Calculated properties

Crystal, Case, Functional, Remark, Result
amorphous Al2O3 with 7.2 OH per nm², "reaction Ru(C6H6)(chd) → Ru(C6H6)* + chd (with further changes of bonds; Ru(C6H6)(chd) = (benzene)(1,3-cyclohexadiene)ruthenium), 1.11 nm² cell", optB88-vdW//r2SCAN+rVV10, r2SCAN+rVV10 missed its lab check on barriers; a lower path may exist; crowded by its periodic images; includes a surface proton's move; one patch of a glass that a learned potential made; other bonds change too; the slab has a lower form, activation barrier relative to the adsorbed state 1.99 eV
SiO2(101) surface (α-cristobalite) bearing 4.9 OH/nm² as single silanols, "reaction O-MoOCl3* + NH3 → O-MoOCl2(NH2)* + HCl (co-reactant's ligand exchange; following O-H* + MoOCl4 → O-MoOCl3* + HCl; the grafted Mo is bonded to one O of the surface), 1.63 nm² surface cell", ωB97M-V//r2SCAN+rVV10, r2SCAN+rVV10 missed its lab check on barriers; no saddle was found, Ea from the adsorbed state 1.68 eV